Computed values

At the DFT (PBEsol) level, the ledge along [01-1] characteristic of vicinal planes tilted towards (111) from the (211) face of W (tungsten) (space group Im-3m) (no reconstruction, monolayer-high, from the (533) vicinal surface with 14.6 Å wide terraces) shows a relaxation-induced lowering of the step energy E_step per repeat unit along the edge of 162 meV, a number of missing neighbors within 3.28 Å per step period, in excess of those of the terraces of 1.33, a step-edge repeat length of 4.46 Å and a step height h of 1.29 Å.
At the ωB97M-V/SMD//B3LYP-D4 level, the aqueous GaCl2(H2O)-NH2 + HCl reaction (Ga–N cleavage, GaN cluster model) (extra explicit H2O: 3, etchant: 1 mol/L, preassociated, pathway: metal binds incoming ligand first) (remark: this method missed its lab check; the change with temperature is unreliable; the metal has fewer neighbors than in many solids, so may react far more easily than its film; the metal may hold too few waters; ωB97M-V's barriers on metals are below measured ones) shows a Gibbs free energy barrier at 80 °C (largest rise from the reactants or any preceding minimum) of 41.4 kJ mol⁻¹ and a log10(k_Eyring/s⁻¹) per bond at 80 °C with 1 mol/L pre-associated etchant of 6.7.
At the HISS level, a Sr-for-Hf substitution neighboring Li in an interstitial position (Sr_Hf–Li_i) in monoclinic hafnium oxide (μ_tot(q = 0) = 1 μB, μ_tot(q = -1) = 0 μB, q = -1 in a metastable atomic configuration) (remark: one charge is never the lowest (negative U); such values missed their lab check) shows a spectral width of the emission at T = 0 K (e⁻ capture, initial q = 0) of 0.59 eV.
At the RPBE//r2SCAN+rVV10 level, the removal of one surface atom as AgO(g) on initially bare Ag(111), after adsorbing 6.9 O per nm² (0.86 nm² cell) (remark: not checked against measurements; a rebuilt layer, which a real surface needn't reach; an upper bound) shows an energy required for removal at the least strongly held site found, any ligands being taken from the surface of 3.10 eV.
According to optB86b-vdW on r2SCAN geometries, vacancy-mediated migration of In in AuAl2 (purple plague) (space group Fm-3m) (on the Al sublattice, in a pair with one Al vacancy) (remark: the same calculation in r2SCAN missed its lab check) has an activation energy of diffusion at a fixed vacancy concentration of 0.72 eV.
According to rev-vdW-DF2, the surface reaction CF2O_ads → CFO_ads + F_ads on single-crystal Rh(100) (remark: this method missed its lab check) has an activation energy (E_a) relative to the adsorbed reactant state of 0.12 eV and a TS energy vs. gas-phase reactant of -0.63 eV.
At the r2SCAN with a full core hole level, an O atom (neighbours Ga at 1.81 Å (which has 4 O), Ga at 1.86 Å (4 O)) in amorphous 1:2:1 indium-gallium-zinc oxide (defect-free, melt-quenched sample 8, broadened by 1 eV, energy scale aligned to the experimental peak of ZnO) (remark: such values missed their lab check; a learned potential made the glass) shows a photon energy at which the O K-edge absorption cross section first reaches 0.25 Mb of 531.96 eV, a spectral centroid E_c of the oxygen K-edge absorption in the range 528 to 548 eV of 538.57 eV, a 1st peak energy in O K-XANES (of 4 peaks) of 535.1 eV, a hν at the 2nd of 4 O K-edge absorption maxima of 537.0 eV, an O K-edge XAS peak energy E_peak (3rd of 4) of 538.6 eV and an O K-edge XAS peak position (4th of 4 peaks) of 546.2 eV.
According to r2SCAN meta-GGA, an O atom (bonded to 2 In and 1 Zn; 1.97 Å from the defect) at interstitial H (charge +1; as a hydroxyl; nearest metals Ga at 2.4 Å, In at 2.6 Å, In at 2.7 Å, Zn at 2.8 Å and In at 3.0 Å) in amorphous 3:1:1 indium-gallium-zinc oxide (remark: not checked against measurements; a learned potential made the glass; without the cell's charged background, about 0.2 eV higher per unit of positive charge; with the core hole its sign may differ) has an O 1s XPS binding energy shift (initial-state approximation) referenced to the mean of all O sites in the defect-free film of -0.14 eV and an initial-state oxygen 1s core-electron binding energy minus that of the same atom without the defect of 0.20 eV.
According to optB88-vdW//rev-vdW-DF2, the reaction Al(EtCp)(CH3)2* → Al(CH3)2* + (EtCp)* on Al-terminated Ni2Al3(10-11) (remark: the same calculation in rev-vdW-DF2 missed its lab check) has a TS energy vs. gas-phase reactant of -1.83 eV.
At the DD-PBE0 on HSE06 geometries level, a Hf-for-In substitution neighboring a Mg-for-In substitution (Hf_In–Mg_In) in bixbyite indium oxide (charge +1, spin 1/2, on the In site with 6 O at a mean 2.18 Å and the In site with 6 O at a mean 2.19 Å, about C1 symmetry, nucleus: Mg with 6 O at 2.12 to 2.20 Å, part of the defect, 2.18 Å from the atom with the most spin) (remark: the isotropic part lacks core polarization) shows an isotropic hyperfine constant a(²⁵Mg) of 1.99 MHz and an anisotropic ²⁵Mg hyperfine coupling constant b (A∥ = a + 2b) of -0.23 MHz.
According to PBEsol on HSE06 geometries, a C-for-Al substitution neighboring a Ga-for-Al substitution (C_Al–Ga_Al) in corundum (alumina) (charge 0, spin 1/2, about C1 symmetry, nucleus: O with 4 Al at 1.84 to 1.97 Å, 2.57 Å from the atom with the most spin) (remark: this charge is never the stable one) has an a_iso(¹⁷O) of -6.20 MHz, a ¹⁷O dipolar hyperfine coupling T (A∥ = a_iso + 2T) of -2.74 MHz, a ¹⁷O quadrupole coupling constant of 2.44 MHz and a site spin magnetisation (Voronoi-cell integration) of 0.019 electrons.
According to r2SCAN+rVV10 with PBEsol's Born charges and ε∞, (Al, Nb) co-doped SrZrO3 perovskite (1 Al and 1 Nb on Zr sites per 8 f.u.) (lowest-energy arrangement found, stress-free relaxation, SG P-1, pseudocubic axes chosen so a ≤ b ≤ c, single domain at 0 K with strain fixed) (remark: this method missed its lab check) has a mean static relative permittivity of 47.4, a zero-frequency relative permittivity along a of 43.0, a zero-frequency dielectric constant for E ∥ b of 47.7 and a c-axis static dielectric constant of 51.5.